Computed values

cubic carbon (Fd-3m), Si–vacancy pair (V(C)–Si(C)), charge -1, spin 1/2, about C2h symmetry, nucleus: C with 4 C at 1.54 to 1.56 Å, 1.54 Å from the atom with the most spin, mean of 4 alike by r2SCAN on HSE06 geometries (remark: in a test radical the isotropic part was over 25% off the all-electron value) => isotropic ¹³C hyperfine coupling a -5.90 MHz, axial ¹³C hyperfine coupling b (A∥ = a + 2b) 0.59 MHz
4H-carborundum, Sc-O pair (Sc(Si)–O(C)), 4H polytype, charge 0, spin 1/2, on the hexagonal site of C and the quasi-cubic site of Si, about C1 symmetry, nucleus: C with 4 Si at 1.86 to 1.89 Å, 1.86 Å from the atom with the most spin, the lower in isotropic coupling's size of 2 such by HSE => isotropic ¹³C hyperfine coupling a 21.8 MHz, axial ¹³C hyperfine coupling b (A∥ = a + 2b) 5.24 MHz, net spin on the atom (in its Voronoi cell) 0.058 electrons, net s spin on the atom (in its PAW sphere) 0.003 electrons, net p spin on the atom (in its PAW sphere) 0.021 electrons